Crystal  Symmetry  Functional  Result
Ca₂MgBiAs  Cmc2₁, #36  PET-OMAD-S (machine-learned potential)  volume per atom 27.1 A^3/atom
ordered Zn₀.₂₅Cd₀.₅Hg₀.₂₅S₀.₇₅Se₀.₂₅  Pm, #6  r²SCAN  reciprocal of the direction-averaged inverse hole effective mass 0.263 m0; ω_max(Γ) of the simulation cell 293.4 cm-1; mixing enthalpy with respect to Amm2 Cd₃HgS₃Se and Amm2 Zn₃HgS₃Se 16.15 meV atom⁻¹